First-principles data

| crystal | space group | system | functional | result |
|---|---|---|---|---|
| tetragonal MnCo4Ni3 | P-4m2 | +2% uniaxial strain along [001] | PBEsol | length of lattice vector a 3.481 angstrom; length of lattice vector c 7.042 angstrom; density 9.084 g/cm^3; avg. NN distance rNN 2.438 angstrom; min. Co–1NN distance 2.418 angstrom; distance from cobalt to the furthest atom in its first coordination sphere 2.534 angstrom |
| monoclinic Ta2NbVO10 | Pm | +1% uniaxial strain along [100] | r2SCAN | length of lattice vector a 3.961 angstrom; unit-cell edge length b 3.777 angstrom; length of lattice vector c 12.67 angstrom; density 5.833 g/cm^3; avg. NN distance rNN 1.829 angstrom; min. V–1NN distance 1.599 angstrom |
| tetragonal HfZrN2 | P4/mmm | +2.4% biaxial strain in the (001) plane | PBEsol | length of lattice vector a 3.278 angstrom; length of lattice vector c 4.478 angstrom; density 10.28 g/cm^3; avg. NN distance rNN 2.239 angstrom; min. N–1NN distance 2.239 angstrom; distance from nitrogen to the furthest atom in its first coordination sphere 2.318 angstrom |
| trigonal Ga2PSb | P3m1 | - | r2SCAN | length of lattice vector a 4.081 angstrom; length of lattice vector c 6.764 angstrom; density 4.974 g/cm^3; avg. NN distance rNN 2.442 angstrom |
| tetragonal FePtNi3 | I4mm | -1% biaxial strain in the (001) plane | PBE | length of lattice vector a 2.593 angstrom; length of lattice vector c 17.98 angstrom; density 11.73 g/cm^3; avg. NN distance rNN 2.525 angstrom; min. Fe–1NN distance 2.510 angstrom; distance from iron to the furthest atom in its first coordination sphere 2.593 angstrom |
| orthorhombic PtCuSn2 | Pnnm | -3% biaxial strain in the (001) plane | PBE | length of lattice vector a 5.135 angstrom; unit-cell edge length b 6.896 angstrom; length of lattice vector c 4.398 angstrom; density 10.58 g/cm^3; avg. NN distance rNN 2.643 angstrom; min. Pt–1NN distance 2.568 angstrom |
| monoclinic TiWAl6 | C2/m | - | r2SCAN | length of lattice vector a 9.205 angstrom; unit-cell edge length b 3.777 angstrom; length of lattice vector c 7.628 angstrom; density 5.409 g/cm^3; avg. NN distance rNN 2.680 angstrom; β (conventional cell) 114.3 degrees |
| monoclinic ZnSnO3 | C2/m | +1.5% uniaxial strain along [001] | LDA | length of lattice vector a 12.65 angstrom; unit-cell edge length b 3.213 angstrom; length of lattice vector c 6.074 angstrom; density 6.448 g/cm^3; avg. NN distance rNN 1.941 angstrom; min. Zn–1NN distance 1.897 angstrom |